Computed values

formula & method & remark & ΔH_rxn at 298 K [kJ mol⁻¹] \\
\hline
the gas-phase reaction cyclo[CH(SiCl3)CHCHCHCH] → cyclo[C(SiCl3)CHCHCHCH] + H & r2SCAN-D4//PBE0-D3(BJ) & not checked against measurements & 327.5 \\